Computed values

reaction Al(acac)(CH3)* → Al(CH3)* + acac* on Ru(10-15), acac: acetylacetonate; optB88-vdW//rev-vdW-DF2 (remark: this method puts whole depositions too far uphill); ΔE of reaction with adsorbates at infinite separation: 0.08 eV